Calculated properties

Ti3SiO6 in C2 was studied in r2SCAN+U, where its ρ equals 4.24 g/cm3 and its ΔE vs. competing phases equals 51 meV atom⁻¹.
Y2IrSe5 in C2/m was studied in r2SCAN+rVV10, where its ρ equals 7.24 g/cm3, its ΔE vs. competing phases equals 34 meV atom⁻¹ and its atomisation energy per atom equals 5.21 eV per atom.
Within r2SCAN+rVV10, NiAs2S4 in P21/c is found to have a ρ of 3.98 g/cm3, an atomisation energy per atom of 3.46 eV per atom and a N(E_F) of 0.349 per eV per atom.
Within r²SCAN, Ti6Sn5 in P63/mmc is found to have a ρ of 6.90 g/cm3, a ΔE vs. competing phases of -13 meV atom⁻¹, an atomisation energy per atom of 4.43 eV per atom and a N(E_F) of 0.65 per eV per atom.
CoRhZrTe6 in P-3m1 was studied in r2SCAN+rVV10, where its ρ equals 7.35 g/cm3, its ΔE vs. competing phases equals 33 meV atom⁻¹, its atomisation energy per atom equals 4.08 eV per atom and its N(E_F) equals 0.43 per eV per atom.
ZnHfMoO6 in Pbcn was studied in r²SCAN, where its ρ equals 7.05 g/cm3, its ΔE vs. competing phases equals 30 meV atom⁻¹ and its atomisation energy per atom equals 5.95 eV per atom.
Within r²SCAN, AlHf3N5 in Cm is found to have a ρ of 9.64 g/cm3, a ΔE vs. competing phases of 133 meV atom⁻¹ and an atomisation energy per atom of 6.87 eV per atom.
ZnFeO2 in Cm was studied in r2SCAN+U, where its ρ equals 5.26 g/cm3 and its ΔE vs. competing phases equals 50 meV atom⁻¹.